## Cd3BeSeTe3 (space group Cm)
HISS results
calculated min. direct gap: 1.967 eV

## Ir3ZrGe2Si2 (space group Pm)
HSE03+SOC results
calculated band-gap energy: 0.00 eV

## LiAu2 intermetallic (space group Fd-3m)
OFR2 results
density of states within about 0.2 eV of the Fermi energy: 0.255 states/eV per atom

## plutonium iridium boride (PuIr3B2) (space group P6/mmm), (0001) in-plane biaxial strain of +2.4%, no out-of-plane cell relaxation
HSE12s results
calculated band-gap energy: 0.00 eV